Calculated properties

Crystal  Space group  Case  Theory  Result
CaCdGe  P6̄2m, no. 189  -  r2SCAN meta-GGA  heat of formation -0.58 eV atom⁻¹
Cd4TeS3  R3m  (11-20) surface  r2SCAN+rVV10  E_vac − E_VBM 5.69 eV
ScNi₂In  Fm3̄m, no. 225  -  r2SCAN, with independent particles  k (film, λ = 365 nm) 2.10; optical constant n of the film at a wavelength of 365 nm 2.56
Ba₂PdSi₃  Fmmm, no. 69  -  r2SCAN meta-GGA  total magnetic moment per atom 0.00 Bohr magnetons per atom
Gd₂Ti₂O₅Te₂  I4/mmm, no. 139  -  r2SCAN meta-GGA  modulus of rigidity 30 GPa; Young's modulus (Y) 74 GPa
MgB₄(100) surface  Pnma, no. 62  -  r2SCAN+rVV10  surface energy γ 2.11 J m⁻²
Tl2ThTe3  C2/m  -  phonons at Γ and the response to a field (r2SCAN+rVV10)  static dielectric constant used in AMSET 20.2; effective polar optical phonon energy 14 meV
ZrZn₂Ge₂  Cmcm, no. 63  -  r2SCAN+rVV10  heat of formation -0.38 eV atom⁻¹
hexagonal Mn₅Si₃  -  -  r2SCAN meta-GGA  total magnetic moment per atom 1.75 Bohr magnetons per atom
Sr2MgUO6  P21/c  -  r2SCAN meta-GGA  density 6.42 g/cm3; energy relative to competing phases 9 meV per atom; cohesive energy (E_coh) 6.09 eV atom⁻¹
Ag2CdZn  P4/mmm  -  G₀W₀@r2SCAN  G0W0 electron lifetime at 2 eV 20.0 fs; electron inelastic mean free path λ at 2 eV in the G0W0 approximation 22.8 nm; electron inelastic mean free path λ at 5 eV in the G0W0 approximation 5.18 nm; quasihole lifetime at 2 eV from one-shot GW 11.8 fs; hole IMFP at 2 eV (G0W0) 14.3 nm
NbSiSb  P4/nmm, no. 129  -  r2SCAN meta-GGA  heat of formation -0.46 eV atom⁻¹